Calculated properties

TaN (P6̄2m, #189), ε-phase structure, in shear on (01-10) along [0001], other stresses relaxed; r2SCAN meta-GGA; distance between the Ta-N neighbours that the load stretches most (at 17.5% shear strain) 2.400 Å
silanol-terminated SiO₂ (α-cristobalite, (101) face) with 4.9 single ≡Si–OH sites per nm², C atom (bonded to 3 H and C; one of 8 alike) of intact adsorbed Zr(OiPr)4, coverage 0.61 per nm²; r²SCAN on r²SCAN+rVV10 geometries (remark: at best metastable, as a reacted form is lower); Bader charge of C (ground state) -0.02 e; Bader charge of C (with the core hole, counting its charge) -1.13 e; adsorbate's gain of Bader electrons with the core hole (which overstates the charge transfer) 0.06; range of the initial-state C 1s shifts over the like atoms (highest less lowest) 0.34 eV
solid C9H27Ge3P (SMILES [CH3][Ge]([CH3])([CH3])[P]([Ge]([CH3])([CH3])[CH3])[Ge]([CH3])([CH3])[CH3]), molecular crystal, space group P21/c, 4 formula units per primitive cell, hypothetical packing copied from the Si analogue; rev-vdW-DF2 (remark: this method missed its lab check on differences between like compounds); change in zero-point energy on sublimation -1.9 kJ/mol
gaseous ReBr2, name: rhenium dibromide; binary-encounter-Bethe (BEB) theory on G0W0 levels//ωB97X-D3(BJ) (remark: not checked against measurements); total electron-impact ionization cross section at 70 eV 14.5 Å²; total electron-impact ionization cross section at 100 eV 13.6 Å²; total electron-impact ionization cross section at 200 eV 10.3 Å²; total electron-impact ionization cross section at 500 eV 5.84 Å²; total electron-impact ionization cross section at 1000 eV 3.49 Å²
(001)-oriented CuCl₂ surface, reaction Cu(OH)2* → Cu vacancy + Cu(OH)2(g) at a top Cu atom (originally bonded to 4 Cl), 1.67 nm² cell; HSE06-D3(BJ)//r²SCAN+rVV10 (remark: not checked against measurements; a lower magnetic state may exist; a structure isn't fully relaxed; its electronic state is in doubt); desorption energy of the etch product 4.28 eV
gas-phase dissociation Zr(vinyl)(NMe2)3⁻ → Zr(vinyl)(NMe2)2 + NMe2⁻; ωB97M-V//ωB97X-D3(BJ) (remark: not checked against measurements; the ion is at best metastable); dissociation energy at 0 K 3.19 eV
Ga at the Cu(111)/Ta₂N(0001) coincidence interface (trigonal Ta₂N, Ta-terminated), one solute atom per 0.72 nm², matched at 13:9 surface cells, rotated by 13.9°, Ta2N strained by -1.2% and -1.2%; r2SCAN meta-GGA (remark: not checked against measurements; an idealized interface, with no sites tried inside the Ta2N; the conductor would break within itself first); free-surface segregation energy from a substitutional site in bulk Cu (negative if bound) (solute on the Ta2N fracture surface) -0.18 eV
HfO₂ (Pca2₁, #29), complex formed by silicon replacing hafnium and scandium replacing hafnium, in its lowest form at each charge; HSE06 hybrid DFT (remark: not checked against measurements); change in formation energy at a hydrostatic volume change of -1.5% (charge -1, Fermi level at the valence band top) -74 meV; change in formation energy at a hydrostatic volume change of +1.5% (charge -1, Fermi level at the valence band top) 17 meV; change in formation energy at -2% biaxial strain in the (001) plane (charge -1, Fermi level at the valence band top) -339 meV; change in formation energy at +2% biaxial strain in the (001) plane (charge -1, Fermi level at the valence band top) -37 meV; change in formation energy at -1% strain under uniaxial stress along [100] (charge -1, Fermi level at the valence band top) -37 meV; change in formation energy at +1% strain under uniaxial stress along [100] (charge -1, Fermi level at the valence band top) 12 meV
aqueous cleavage of the Si-H bond of SiH-H on an edge of a ten-atom cage cut from silicon and capped with H, as on a (100) face (a cluster model of silicon) by OH⁻ with N(CH3)4⁺, 3 further explicit waters, etchant at 1 mol/L, its parts already together, an alternative to the lowest path found, associative path; r²SCAN-D4/SMD//B3LYP-D4 (remark: this method missed its lab check); Gibbs energy barrier at 25 °C (largest rise from the reactants or any minimum reached first) 51.6 kJ/mol
a-In–Ga–Zn–O with cation ratio In:Ga:Zn = 2:3:1, Ga atom (bonded to 5 O; 3.84 Å from the defect) at an O vacancy holding one H (charge -1; as H on metal; the missing O was bonded to 1 In, 1 Ga and 1 Zn; nearest metals In at 1.8 Å, Zn at 2.1 Å, Ga at 2.3 Å, In at 3.2 Å and In at 3.3 Å); HSE06 on r²SCAN geometries (remark: such values missed their lab check; a learned potential made the glass; it may ionize in a larger cell; metals trap two of the electrons, and in HSE06 such forms are almost never as stable as charge +1; includes a lasting rearrangement of the glass); quadrupole coupling C_Q of ⁷¹Ga -12.3 MHz
a-In–Ga–Zn–O with cation ratio In:Ga:Zn = 1:1:2, Ga atom (bonded to 4 O; 3.33 Å from the defect) at an O vacancy (charge 0; the missing O was bonded to 1 Ga and 2 Zn; nearest metals Zn at 1.6 Å, Ga at 1.6 Å, Zn at 2.1 Å, Zn at 3.3 Å and Ga at 3.3 Å); r2SCAN meta-GGA (remark: such values missed their lab check; a learned potential made the glass; includes a lasting rearrangement of the glass; the sign means little, as η is near 1); quadrupole coupling C_Q of ⁷¹Ga 7.1 MHz; field-gradient asymmetry η 0.94
clean rutile TiO₂(110) surface, reaction Ti* + 2 GaCl3(g) → [2 Ga in Ti's place, with 2 Cl adsorbed]* + TiCl4(g) at a top Ti atom (originally bonded to 5 O), 1.15 nm² cell; HSE06-D3(BJ)//r²SCAN+rVV10 (remark: not checked against measurements; sensitive to the slab's thickness; the new atom lies far from the old one's site); reaction energy of the conversion -1.11 eV
wurtzite Zn0.67Mg0.33O with Se on 4.17% of the anion sites, stress-free, one quasi-random Zn32Mg16O46Se2 cell; HSE06 hybrid DFT (remark: not checked against measurements); lattice constant a 3.286 Å; lattice constant c 5.231 Å
beta-Ga2O3 (C2/m), Zr on Ga's site next to a vacancy of O, on the Ga site with 6 O neighbours at a mean 2.00 Å and the O site with 3 Ga neighbours at a mean 1.87 Å, net spin 0 μB at charge +1 and 1 μB at charge 0; r2SCAN meta-GGA (remark: the pair isn't bound at some charges; one charge would lose its carrier to a band; from an extrapolated curve; such barriers missed their lab check, and real ones can be far lower); Marcus capture barrier (electron capture at charge +1) 0.36 eV
sphalerite (ZnS), germanium replacing zinc, charge +2, atom: Ge with 4 S at 2.26 Å, part of the defect; r²SCAN ΔSCF (remark: such values missed their lab check); core-level Ge 2p binding-energy shift (relative to Ge on Zn's site at charge 0) 2.42 eV; initial-state part of the Ge 2p shift (relative to Ge on Zn's site at charge 0) 2.62 eV; final-state (screening) part of the Ge 2p shift (relative to Ge on Zn's site at charge 0) -0.20 eV
wurtzite AlN (P63mc), B on Al's site next to B on Al's site, charge +1, C1 symmetry, local vibrational mode: the 2nd highest of 2; r2SCAN meta-GGA; harmonic wavenumber 958 cm-1; harmonic wavenumber (¹⁰B in place of ¹¹B at both of the defect's B) 987 cm-1
InGaZnO4 (R3m) with Nb on 4% of the Ga sites (4.9×10²⁰ cm⁻³), crystal with Ga and Zn in separate layers, periodic array of neutral dopants, at the undoped r2SCAN lattice, site symmetry m, no spin-orbit coupling; r2SCAN meta-GGA (remark: not checked against measurements); theoretical band gap of the undoped host 1.749 eV
rutile SnO₂, carbon replacing oxygen, net spin 1 μB at charge +3 and 0 μB at charge +2; r²SCAN + one-dimensional multiphonon theory with HSE06 coupling (remark: it has rearranged away from the named sites; the same atoms are lower as another defect; one vibration describes it poorly; from an extrapolated curve; other routes probably dominate; such values missed their lab check badly, and real capture can be far faster); direct multiphonon capture cross-section at 300 K (electron capture at charge +3) 8.1e-22 cm²
the fifth transition state in the aqueous cleavage of the Si-Si bond of SiH2(NH2)-SiH3 (a cluster model of silicon-rich nitride) by F⁻, 3 further explicit waters, etchant at 1 mol/L, associative path; at this point: H transfer; ωB97M-V/SMD//B3LYP-D4; intrinsic atomic orbital charge on the central Si 1.37 e; intrinsic atomic orbital charge on the leaving Si -0.02 e
an adatom of K on free-standing monolayer 1T-HfSe2; HSE06 hybrid DFT (remark: such sites, shapes and spins missed their lab check); net spin moment (charge +1) 0.0 μB; distance from the K atom to its nearest neighbour, Se (charge +1) 3.29 Å; height of the K atom above the sheet's outer atomic plane (charge +1) 2.47 Å; Bader charge of the K atom (charge +1) 0.91 e
amorphous oxide of Ga and Zn in the atomic ratio 5:1, Ga atom (bonded to 5 O; 3.21 Å from the defect) at an O vacancy (charge +2; the missing O was bonded to 2 Ga and 1 Zn; nearest metals Zn at 2.1 Å, Ga at 2.4 Å, Ga at 2.6 Å, Ga at 2.9 Å and Ga at 3.2 Å); HSE06 on r²SCAN geometries (remark: such values missed their lab check; a learned potential made the glass); quadrupole coupling C_Q of ⁷¹Ga 13.5 MHz
TiN(001)/amorphous SiO₂/TiN(001) with an excess of 1.7 O atoms nm⁻², added O atom (bonded to 1 Si at 1.58 Å and 1 Ti at 1.84 Å with an angle of 134°; 1.8 Å into the amorphous SiO2 from the electrode's outer plane) at interstitial O (1.8 Å into the amorphous SiO2 from the electrode's outer plane) in a stack; LAK ΔSCF on r²SCAN geometries (remark: atoms' shifts narrowly missed their lab check; one small model of the interface; the oxide's binding energies are probably too high); core-level O 1s binding energy (from the Fermi level, calibrated to one measured line) 530.63 eV
ZrHfO₄ (Pc, #7), complex formed by carbon replacing oxygen and carbon replacing oxygen, polar orthorhombic phase, Hf and Zr in alternate (001) planes, charge +1, spin 1/2, on the O site with 2 Hf and 2 Zr at a mean 2.19 Å and the O site with 2 Hf and 2 Zr at a mean 2.19 Å, about C1 symmetry, nucleus: Zr with 6 O at 1.97 to 2.43 Å and 2 C at 2.28 to 2.32 Å, 2.28 Å from the atom with the most spin; DD-PBE0 on HSE06 geometries (remark: not checked against measurements; this charge is never the stable one); quadrupole coupling eQVzz/h of ⁹¹Zr 70.1 MHz
the gas-phase ligand exchange RhCl3 + SiH3N(CH3)2 → Rh(N(CH3)2)Cl2 + SiH3Cl; transition-state theory with Eckart tunneling on ωB97M-V//ωB97X-D3(BJ) (remark: not checked against measurements; in ωB97M-V at 300 °C it's limited by collisions, so only an upper bound; a ground state's spin is unsure; part of the path wasn't followed, so the barrier may be higher; needs a change of spin, so may be far slower; overstated, as the saddle lies below the reactants); log10 of the reaction probability per collision (100 °C, singlet path, high-pressure limit) 0.0; log10 of the reaction probability per collision (200 °C, singlet path, high-pressure limit) 0.0; log10 of the reaction probability per collision (300 °C, singlet path, high-pressure limit) 0.0; log10 of the reaction probability per collision (400 °C, singlet path, high-pressure limit) 0.0
HI* dissociation step to H* + I* on NiAl(110), Al/Ni termination, 7.5 I per nm² precoverage, 0.94 nm² cell; rev-vdW-DF2 (remark: the barrier may be too high, as the path starts above the reactants' lowest state; the layer rearranges into a higher form than its reference, and a lower one may exist); I-H distance in the transition state (breaking bond) 1.92 Å; magnitude of the transition state's imaginary frequency (rigid slab) 612 cm-1; net Bader charge on the adsorbate in the transition state -0.37 e; zero-point correction to the forward barrier -0.08 eV
C (Fd3̄m, #227), nickel substitutional, charge 0, spin 1, about C3v symmetry, nucleus: C with 4 C at 1.54 to 1.56 Å, 2.94 Å from the atom with the most spin, mean of 3 alike; DD-PBE0 on HSE06 geometries; isotropic ¹³C hyperfine coupling a 4.00 MHz; axial ¹³C hyperfine coupling b (A∥ = a + 2b) -0.50 MHz; net spin on the atom (in its Voronoi cell) 0.011 electrons
the reaction 3 Pt(s) + Zn(C2H5)2(g) → Pt3Zn(s) + 3/2 C(s) + 5/2 CH4(g); RPBE//rev-vdW-DF2 (remark: this method missed its lab check, putting depositions too far uphill); electronic reaction energy -3.12 eV; reaction free energy with each gas at 1 bar (200 °C) -3.89 eV; reaction free energy with each gas at 1 bar (300 °C) -4.02 eV; reaction free energy with each gas at 1 bar (400 °C) -4.16 eV
a Si vacancy near the interface of Si3N4 on Si(001), 9.3 Å into the Si from interface 1, at a site bonded to 4 Si; HSE06 hybrid DFT (remark: one site in one model; the defect moves or rebonds away from this site; this method missed its lab check); isotropic Si-29 hyperfine coupling of the atom with the most spin (charge state -1) -300.4 MHz
lone Nb ad-atom on Pt(100); transition-state theory on PBEsol with r²SCAN+rVV10's prefactor (remark: the same calculation in r2SCAN+rVV10 missed its lab check on barriers; the adatom is metastable, as it's lower once it enters or rearranges the surface; the prefactor is assumed, and may be tenfold off); rate per path of exchange with a surface atom (25 °C) 2.7e+06 s⁻¹; rate per path of exchange with a surface atom (100 °C) 4.6e+07 s⁻¹; rate per path of exchange with a surface atom (250 °C) 1.1e+09 s⁻¹; rate per path of exchange with a surface atom (400 °C) 6.7e+09 s⁻¹
sapphire (Al₂O₃), complex formed by the oxygen vacancy and nitrogen replacing oxygen, net spin 1 μB at charge +2 and 0 μB at charge +1, in a metastable form at charge +2; r2SCAN meta-GGA; mass-weighted displacement ΔQ between the charge states (+2/+1) 1.54 amu^½ Å; largest displacement of an atom between the charge states (+2/+1) 0.14 Å
a-In–Ga–Zn–O with cation ratio In:Ga:Zn = 1:1:4, Zn atom (neighbours O at 1.88, 2.01 and 2.02 Å; H at 1.63 Å; nearest metal Zn at 2.72 Å; 1.63 Å from the defect) at an O vacancy with one H 3.4 Å away (charge -1; as H on metal; the missing O was bonded to 1 Ga and 2 Zn; the metals nearest to the vacant site are Zn at 1.6 Å, Zn at 1.7 Å, Zn at 2.1 Å, Zn at 2.2 Å and Zn at 3.3 Å); r2SCAN meta-GGA (remark: such values missed their lab check; a learned potential made the glass; it may ionize in a larger cell; metals trap two of the electrons, and in HSE06 such forms are almost never as stable as charge +1; includes a lasting rearrangement of the glass); quadrupole coupling C_Q of ⁶⁷Zn 17.8 MHz; field-gradient asymmetry η 0.83
bixbyite In₂O₃, complex formed by the indium vacancy and nitrogen replacing oxygen, charge +1, spin 1/2, on the In site with 6 O at a mean 2.19 Å, about C1 symmetry, nucleus: In with 6 O at 2.11 to 2.39 Å, 3.55 Å from the atom with the most spin; HSE06 hybrid DFT (remark: this charge is never the stable one); quadrupole coupling eQVzz/h of ¹¹⁵In 269 MHz; field-gradient asymmetry η 0.36; net spin on the atom (in its Voronoi cell) 0.002 electrons; net s spin on the atom (in its PAW sphere) 0.001 electrons; net p spin on the atom (in its PAW sphere) 0.001 electrons